At the PET-MAD-S 1.6 (machine-learned potential) level, selenium-site tellurium (site 1 of 3) in rhombohedral La8As3Se5 (R-3m, #166) (1 out of 10) shows a substitution energy of 0.97 eV.
According to HSE06 hybrid DFT, triclinic Ba3Hf3As2P4 (P-1, #2) has a formation energy of -1.26 eV per atom.
At the WC level, a neutral vacant hafnium site (site 2 of 4) in rhombohedral Hf4Zr3C7 (R3m, #160) (vs. pure elements, 42 atoms/cell) (remark: doubtful: it includes the strain energy of another functional's geometry) shows a formation energy of 9.88 eV.
According to HSE06 hybrid DFT, orthorhombic Y5Ga2Sn (Fmmm, #69) has a density of states within about 0.4 eV of the Fermi level of 0.700 states/eV per atom.
According to PET-OMat-S (machine-learned potential), a neutral aluminum antisite on the arsenic site (site 1 of 3) in monoclinic Ga2Al4As3Sb3 (Pm, #6) (vs. pure elements, 24 atoms/cell) has a formation energy of 2.12 eV.
According to GGA-PBEsol, tetragonal ordered Ta0.5Nb0.5Fe3 (P4/mmm, #123) has an energy of mixing from NbFe3 and TaFe3 in the Pm-3m structure of 0.321 meV/atom.
At the HSE06 hybrid DFT level, orthorhombic ordered Cs0.5K0.5C (Pnma, #62) shows a calculated band gap of 4.78 eV.
According to MACE-MPA-0 (machine-learned potential), orthorhombic TaIr5 (Cmmm, #65) has a bulk modulus of 372 GPa.
According to r2SCAN meta-GGA, tetragonal ordered BaMgAl0.75Ga0.25 (I4mm, #107) has a calculated band gap of 0.00 eV.
According to rev-vdW-DF2, rhombohedral Zr2ZnN (R-3m, #166) has a density of states within about 0.4 eV of the Fermi level of 0.502 states/eV per atom.
According to r2SCAN meta-GGA, hexagonal Mn6Ge2P(10-10) surface (P-62m, #189) (5.5 Å thick layer) has a density of states within about 0.2 eV of the Fermi level of 0.617 states/eV per atom, a spin polarisation near the Fermi level of -18.30 % and a largest spin moment on one atom of 3.765 μB.
According to rev-vdW-DF2, hexagonal Mo2Ga2C (P63/mmc, #194) has a density of states within about 0.4 eV of the Fermi level of 0.437 states/eV per atom.